First-principles data

When BaMn$_2$PAs (I4mm) is calculated with BEEF-vdW, the spin polarisation near the Fermi level is -20.03 % and the largest spin moment on one atom is 1.984 μB.
When La2Ir3Ga (R-3m) is calculated with BEEF-vdW, the density of states within about 0.4 eV of the Fermi level is 0.554 states/eV per atom.
When zinc indium selenide (ZnIn$_2$Se$_4$) (P$\bar{4}$2m) is calculated with DFT (r2SCAN), the formation energy is -0.76 eV/atom.
When HgGaTeI (P3m1) is calculated with MACE-MPA-0+D3(BJ) (machine-learned potential), the elastic constant C44 is 12.04 GPa and the Poisson's ratio (Hill average) is 0.273.
When BaSr$_3$Rh$_4$Co$_4$Sn$_8$ (I4mm) is calculated with hybrid DFT (HSE06), the formation energy is -0.32 eV/atom.
When ordered AlP$_{0.5}$As$_{0.5}$ (I$\bar{4}$2d) is calculated with rSCAN (remark: doubtful), the electron effective mass is 0.32 m_e.
We ran SCAN+rVV10 on Cs$_2$SnBrCl$_3$I$_2$ (Fmm2) and found that its electron effective mass is 0.46 m_e.
We ran OFR2 on MgCdPt4Ga2 (Cmmm) and found that its formation energy is -0.57 eV/atom.
When a neutral vacancy on the Y sublattice (V$_{Y}$) (next to 8 Pt, 2 Sc and 4 Y) in Y-Sc-Pt compound Y$_5$ScPt$_6$ (C2/m) (supercell of 24 atoms) is calculated with OFR2, the density of states within about 0.4 eV of the Fermi level is 0.586 states/eV per atom.
We ran hybrid DFT (HSE06) on Ag substituting for Hg in HgZn2S2Se (P3m1) (1 in 4) (remark: doubtful) and found that its net spin moment of the cell is 0.000 μB and its largest spin moment on one atom is 0.000 μB.
We ran DFT (r2SCAN) on substitutional Ni on the Pt site (Ni$_{Pt}$) in L12 PtCu$_3$ (substituted fraction x = 1/8) and found that its density of states within about 0.4 eV of the Fermi level is 0.514 states/eV per atom.
When the (001) surface of GdP5 (P21/m) (5.2 Å film) is calculated with PBEsol+SOC (remark: doubtful: the cells may differ in a second way, such as a distortion that only some of them made, so their differences needn't come from the stated change), the magnetic moment is 1.09 μB/atom.
When a (111)-oriented surface of Rh-Ni compound RhNi$_3$ (Pm$\bar{3}$m) (6.2-Å-thick slab) is calculated with DFT (PBEsol), the surface energy is 2.18 J/m2.
We ran AM05 on neutral Sn on the Zn site (Sn$_{Zn}$) in Ca-Zn-Sn compound Ca$_4$ZnSn$_2$ (R$\bar{3}$m) (28-atom cell, chemical potentials of the pure elements) (remark: doubtful: it includes the strain energy of another functional's geometry) and found that its formation energy is -0.08 eV.
We ran BLYP on a (110)-oriented surface of La$_2$AuGe (lanthanum gold germanide) (P4/mmm) (7.7-Å-thick slab) (remark: doubtful: it includes the strain energy of another functional's geometry) and found that its surface energy is 0.55 J/m2.
We ran BEEF-vdW on a neutral vacancy on the Zr sublattice (V$_{Zr}$) (site 3 of 3) in Zr-Ti-Zn compound Zr$_5$TiZn$_6$ (Cmmm) (supercell of 36 atoms) and found that its density of states within about 0.4 eV of the Fermi level is 0.769 states/eV per atom.
When the (100) surface of In5AsSb4 (I-4) (15.2 Å film) is calculated with DFT (PBEsol), the ionization potential is 4.44 eV.
We ran rev-vdW-DF2 on Ni substituting for Ti in beta-Ti3Au (Pm-3n) (1 in 24) and found that its density of states within about 0.4 eV of the Fermi level is 1.103 states/eV per atom.
When substitutional Cd on the Zn site (Cd$_{Zn}$) (site 1 of 2) in Cr-Zn compound CrZn$_6$ (I4/mmm) (substituted fraction x = 1/24) is calculated with DFT (PBEsol), the lattice constant a is 5.271 Å, the lattice constant c is 7.484 Å, the mean distance from the doped site to its 10 nearest neighbours is 2.705 Å and the change in volume per atom is 1.773 %.
When a (110)-oriented surface of Cr$_3$CAs (Cmcm) (5.6-Å-thick slab) is calculated with hybrid DFT (HSE06) (remark: not the ground state; doubtful), the work function is 3.90 eV.
When substitutional Fe on the Mn site (Fe$_{Mn}$) in YbMnSb$_2$ (ytterbium manganese antimonide) (P4/nmm) (substituted fraction x = 1/8) is calculated with DFT (r2SCAN) (remark: doubtful: the moment doesn't fit the electron count, so bands are partly filled on this k-mesh), the net spin moment of the cell is 0.561 μB and the largest spin moment on one atom is 4.037 μB.
When MgSnPAs (Cc) is calculated with optPBE-vdW, the electron effective mass is 0.10 m_e.
We ran DFT (PBEsol) on SrCaB4C4 (I422) and found that its volume is 11.0 Å³/atom.
We ran PBE0 on a neutral vacancy on the O sublattice (V$_{O}$) in LiH$_3$N$_3$C$_3$O$_3$Cl (R3m) (supercell of 28 atoms) and found that its theoretical widest gap near the Fermi level is 5.703 eV and its theoretical gap between filled and empty levels is 5.703 eV.